Simulation summary

When an In atom (neighbours O at 2.12, 2.15, 2.19 and 2.21 Å; H at 1.80 Å; nearest metal Ga at 3.31 Å; 1.8 Å from the defect) at an O vacancy holding one H (charge +1; as H on metal; the missing O was bonded to 1 In and 2 Ga; nearest metals In at 2.0 Å, Ga at 2.7 Å, Ga at 2.9 Å, Zn at 3.2 Å and Zn at 3.3 Å) in low-density amorphous structure of InGaZnO4 at 4.75 grams per cubic centimetre is calculated with DFT-r2SCAN (remark: not checked against measurements; a learned potential made the glass; includes a lasting rearrangement of the glass; without the cell's charged background, about 0.2 eV higher per unit of positive charge; with the core hole its sign may differ), the initial-state In 1s core-level shift (CLS) from the mean In binding energy in the defect-free film is 0.20 eV and the defect-induced initial-state shift in the In 1s binding energy of the same atom is -0.05 eV. When an In atom (bonded to 5 O; 3.36 Å from the defect) at interstitial H (charge +1; as a hydroxyl; nearest metals Zn at 2.3 Å, Zn at 2.6 Å, Zn at 2.7 Å, In at 2.8 Å and In at 2.8 Å) in amorphous InGaZnO_x (In/Ga/Zn molar ratio 4/2/3) is calculated with DFT-r2SCAN (remark: not checked against measurements; a learned potential made the glass; without the cell's charged background, about 0.2 eV higher per unit of positive charge; with the core hole its sign may differ), the initial-state In 1s core-level shift (CLS) from the mean In binding energy in the defect-free film is 0.38 eV and the defect-induced initial-state shift in the In 1s binding energy of the same atom is 0.10 eV. When an In atom (bonded to 5 O; to 6 O without the defect; 2.57 Å from the defect) at an O vacancy (charge +2; the missing O was bonded to 3 In and 1 Zn; nearest metals In at 2.4 Å, In at 2.6 Å, Zn at 2.6 Å, In at 2.7 Å and In at 3.3 Å) in amorphous In-Ga-Zn oxide (In:Ga:Zn = 4:1:1) is calculated with DFT-r2SCAN (remark: not checked against measurements; a learned potential made the glass; without the cell's charged background, about 0.2 eV higher per unit of positive charge; with the core hole its sign may differ), the initial-state In 1s core-level shift (CLS) from the mean In binding energy in the defect-free film is 0.19 eV and the defect-induced initial-state shift in the In 1s binding energy of the same atom is 0.30 eV. When an In atom (bonded to 6 O; 2.66 Å from the defect) at interstitial H (charge +1; as a hydroxyl; nearest metals Zn at 2.5 Å, In at 2.5 Å, In at 2.7 Å, In at 2.7 Å and In at 2.8 Å) in In-Zn-O in the amorphous phase (In:Zn at. ratio 1:2) is calculated with DFT-r2SCAN (remark: not checked against measurements; a learned potential made the glass; without the cell's charged background, about 0.2 eV higher per unit of positive charge; with the core hole its sign may differ), the initial-state In 1s core-level shift (CLS) from the mean In binding energy in the defect-free film is -0.08 eV and the defect-induced initial-state shift in the In 1s binding energy of the same atom is 0.15 eV.